Crystal  Space group  System  Theory  Remark  Result  expt.
As2 Cu3 Pd1(001) surface  #115  17.7-Å-thick slab  DFT-LDA  -  surface energy γ 0.98 J/m2  -
Ba1 O5 Pb1 S1  #8  -  SevenNet-l3i5 (machine-learned potential)  -  shear modulus (VRH average) 12.56 GPa; Hill-averaged Young's modulus 33.44 GPa; highest Γ-point phonon frequency of the simulation cell 1065 cm⁻¹; enthalpy of mixing ΔH_mix from the C2/m end members Pb₂SO₅ and Ba₂SO₅ -52.72 meV atom⁻¹; VRH Poisson's ratio 0.331; longitudinal sound speed in the polycrystalline material 3.057 km/s  -
Co1 Hf1 Si1  -  slab cut parallel to the (110) plane, film thickness ~8 Å, plane indexed on the ordered lattice, Ni replacing the outermost Co atoms  GGA-PBE  -  work function 3.86 eV  -
alpha-quartz SiO₂(0001) surface  -  5.4-Å-thick slab  MACE-MPA-0 (machine-learned potential)  -  surface energy γ 2.20 J/m2  SiO2 (quartz, P3121): mean surface energy 0.78 J/m² (powder)
Hf1 Nb1 O8 V2  #21  -  MACE-MPA-0 (machine-learned potential)  doubtful: the cell and its end members may not have kept one structure  enthalpy of mixing ΔH_mix from the C222 end members NbHf₃O₈ and NbV₃O₈ -13.19 meV atom⁻¹  -
w-BN  P63mc  (11-20) surface, 7.6 Å film  non-SCC DFTB+LJ (tight binding)  -  surface energy γ 1.46 J/m2  -
In1 Pt1 Y1  #157  neutral missing platinum atom (next to 3 In and 6 Y), periodic cell with 27 atoms  r²SCAN  -  DOS within ~0.4 eV of EF 0.607 states/eV per atom  -
O8 Ti3 Zr1(100) surface  #65  9.7-Å-thick slab  revPBE  -  electron affinity χ 5.53 eV  -
zinc-blende AlAs  F-43m  (110) surface, 18.2 Å film  HSE06@PBE  -  theoretical band gap 1.61 eV  bulk AlAs (F-43m): band gap 2.16 eV (298 K)
S1 Se1 Sn1  #10  freestanding sheet, 5 monolayers  PBE0  -  theoretical Eg (direct) 2.297 eV  -
La1 O1 S1(110) surface  #64  8.1-Å-thick slab  DFT-LDA  -  electron affinity χ 1.85 eV  -
ThCr2Si2-type LaCo2P2  I4/mmm  (101) surface, 3.5 Å film  GGA-PBEsol  -  magnetization M 0.14 μB/atom  -
YPO4  -  (100) film, about 10 Å thick, with Se for the outermost O  DFT-LDA  -  electron affinity χ 2.86 eV  -
Ni2AlBi  Pmn21  (100) surface, 5.9 Å film  DFT-LDA  -  work function 4.73 eV  -
GeSi3  P3m1  neutral Ge vacancy (site 4 of 4), 48-atom cell, Si-rich  MACE-MPA-0 (machine-learned potential)  -  defect formation energy 2.76 eV  -
Mg1 N2 Sn1(112̄0) surface  #156  5.1-Å-thick slab  GGA-PBEsol  -  electron affinity χ 4.85 eV  -